Computed values

MgRh4Se8 (F-43m, No. 216) by PBEsol => density of states within about 0.4 eV of the Fermi energy 0.617 states/eV per atom, elastic constant C11 60.63 GPa, elastic constant C12 47.21 GPa, elastic constant C44 -13.43 GPa
CrF5 (Pbcm), Mn substituting for Cr, 1 in 4 by optB88-vdW (remark: doubtful: it includes the strain energy of another functional's geometry) => substitution energy 1.48 eV
Co5NiSe8 (I-4m2, No. 119), neutral Co vacancy (6-fold site), 28-site supercell by PBEsol => density of states within about 0.4 eV of the Fermi energy 0.623 states/eV per atom
Mn4Si2Y (Cmmm, No. 65), neutral interstitial Y, relative to the pure elements, supercell of 28 atoms by SCAN (remark: doubtful: it includes the strain energy of another functional's geometry) => defect formation enthalpy ΔH_f 6.92 eV
Co4Ga3Hf (P4/mmm, No. 123), substitutional W impurity at the Hf site, 1 in every 4 substituted by optPBE-vdW (remark: doubtful: it includes the strain energy of another functional's geometry) => substitution energy 1.41 eV
wolframite indium tantalate (P2/c, No. 13), substitutional Sc impurity at the In site, 1 in every 4 substituted by WC => theoretical largest E_g near the Fermi energy 3.531 eV, theoretical HOMO-LUMO energy gap ΔE_HL 3.531 eV
titanium diselenide (TiSe2) (P6_3/mmc, No. 194), 2D form, 3-layer stack by LDA+SOC => density of states within about 0.2 eV of the Fermi energy 0.428 states/eV per atom
La6NiSn2(111) slab (Fm-3m, No. 225), 5.9 Å thick layer by SG4 => work function Φ 2.65 eV